Calculations on monoclinic CuY6S5 in C2/m, no. 12 with r²SCAN yield a resistivity × MFP, worst axis of 40.0 ×10⁻¹⁶ Ω m².